orthorhombic FeTaO4 (iron(III) tantalate) (Pnc2, No. 30); r²SCAN+U; E_f -2.58 eV atom⁻¹
rhombohedral Ca3Ta4O12F2 (R-3m, No. 166); r²SCAN; electron effective mass in the ab plane 1.1 m_e; electron effective mass along c 0.68 m_e
tetragonal Nb4MoSi3 (I4/mcm, No. 140); r²SCAN; 4d-projected local density of states at the Fermi level per eV per niobium atom 0.80; 4d-projected local density of states at the Fermi level per eV per molybdenum atom 0.89; 3p-projected local density of states at the Fermi level per eV per silicon atom 0.15
trigonal Cs3AgHg2Cl8 (P-3m1, No. 164); r²SCAN; non-SOC r2SCAN band gap 1.87 eV
monoclinic Cs2LaYSe4 (P2/m, No. 10); r²SCAN+rVV10; E_f -2.06 eV atom⁻¹
monoclinic Pb6BiSb2I3 (C2/m, No. 12); r²SCAN+rVV10; mean net atomic charge of Pb from Bader analysis 0.64 e; mean net atomic charge of Bi from Bader analysis -0.64 e; mean net atomic charge of Sb from Bader analysis -0.74 e; mean net atomic charge of I from Bader analysis -0.57 e
monoclinic TiF4 (titanium tetrafluoride) (C2/c, No. 15); r²SCAN+rVV10 shifted to the HSE06 gap; direct optical absorption onset E_onset at 1 μm⁻¹ 7.30 eV; theoretical onset–gap separation (E_onset − E_gap) 0.05 eV; direct optical absorption onset E_onset at 10 μm⁻¹ 7.40 eV; direct absorption coefficient at 589 nm 0.00 per μm; maximum theoretical PV efficiency for a 0.5-micrometer-thick absorber (direct absorption only) 0.0 %
hexagonal Zr5TiGa3 (P63/mcm, No. 193); r²SCAN; Ga 4p orbital occupancy per atom 2.5; Ga 4p-band center vs. EF (occupied states) -2.17 eV